Computed values

Ag$_2$MgZn (Fm$\bar{3}$m, No. 225), single-crystalline, specularity parameter p = 0, average over crystal orientations by r²SCAN + spin-orbit coupling + a Boltzmann size-effect model (remark: not checked against measurements; its bulk resistivity comes from a calculation that missed its lab check) → resistivity at 295 K for a film thickness of 5 nm 12.8 μΩ-cm, resistivity at 295 K for a film thickness of 10 nm 9.00 μΩ-cm, resistivity at 295 K for a film thickness of 20 nm 6.92 μΩ-cm, resistivity at 295 K for a film thickness of 50 nm 5.60 μΩ-cm
B$_2$LuRh$_3$ (P6/mmm, No. 191), (0001) single crystal, transport along [11$\bar{2}$0], fully diffuse surface scattering (p = 0) by r²SCAN + a Boltzmann size-effect model (remark: not checked against measurements; its bulk resistivity comes from a calculation that missed its lab check) → electrical resistivity at T = 295 K for a square cross-section interconnect line with 5 nm width 174 μΩ-cm, electrical resistivity at T = 295 K for a square cross-section interconnect line with 10 nm width 130 μΩ-cm, electrical resistivity at T = 295 K for a square cross-section interconnect line with 20 nm width 108 μΩ-cm
B$_4$LaRu$_4$ (P4$_2$/n, No. 86), relaxed using the r2SCAN functional by r²SCAN + spin-orbit coupling + Boltzmann transport with a constant mean free path (remark: the same calculation in r2SCAN missed its lab check) → ordinary Hall coefficient R$_0$ at 295 K in a weak field parallel to a (negative for electron-like carriers) 6.17 ×10⁻¹⁰ m³/C, normal Hall coefficient at 295 K in a weak magnetic field parallel to c (negative for n-type conduction) 1.75 ×10⁻¹⁰ m³/C, low-field ordinary Hall constant at 295 K, averaged over field directions (positive if hole-like) 4.70 ×10⁻¹⁰ m³/C
the (10-11)[1-210] symmetric tilt grain boundary in hcp Os by GGA-PBEsol (remark: not checked against measurements) → W$_{sep}$ 7.01 J/m^2
amorphous In-Zn-O with In:Zn = 1:3, O atom (bonded to 2 In and 2 Zn; 3.19 Å from the defect) at an O vacancy holding one H (charge -1; as H on metal; the missing O was bonded to 1 In and 3 Zn; nearest metals Zn at 1.5 Å, Zn at 2.0 Å, Zn at 2.1 Å, In at 2.1 Å and In at 3.5 Å) by r2SCAN meta-GGA (remark: not checked against measurements; a learned potential made the glass; it may ionize in a larger cell; metals trap two of the electrons, and in HSE06 such forms are almost never as stable as charge +1; without the cell's charged background, about 0.2 eV higher per unit of positive charge; with the core hole its sign may differ) → initial-state oxygen 1s core-electron binding energy minus its mean value in the film without defects -0.28 eV, ΔE$_B$(O 1s, initial state) with respect to the same site in the defect-free cell 0.01 eV
the gas-phase dissociation SnCl2Br2 → SnCl2Br + Br by ωB97M-V//ωB97X-D3(BJ) (remark: not checked against measurements) → bond dissociation energy D_0 2.93 eV
the reaction CH2* → CH* + H* on Al-terminated γ-TiAl(110) by r²SCAN+rVV10//rev-vdW-DF2 (remark: the same calculation in rev-vdW-DF2 missed its lab check; the slab's lower magnetic state isn't used) → activation barrier relative to the adsorbed reactant 0.48 eV
OH-terminated m-HfO$_2$($\bar{1}$11) (terminal OH: 2.3 nm⁻², bridging OH: 2.3 nm⁻²), surface O atom (bonded to 3 Hf, and to Hf of the adsorbate; 1.3 Å below the adsorbate-free surface's top heavy atom) beside the adsorbed product of the step O-H* + Hf(NEtMe)4 → O-Hf(NEtMe)3* + HNEtMe, θ = 0.76 nm⁻² by r²SCAN+rVV10 (remark: the product may have lower forms) → smallest bond length d(O–Hf) 2.20 Å, length of the longest oxygen–hafnium bond 2.28 Å, surface–adsorbate O–Hf bond length 2.20 Å